DFT results

Formula	Space group	Functional	Zero-frequency permittivity ε(0) used in polaron modelling	⟨ħω_LO⟩ [meV]
lakargiite (calcium zirconium trioxide)	-	r2SCAN	37.6	74
zinc-blende magnesium selenide	#216	r²SCAN+rVV10	6.6	43
tungstenite (tungsten(IV) sulfide)	#194	r²SCAN+rVV10	10.7	47
boron subarsenide (B6As)	-	r²SCAN+rVV10	7.8	47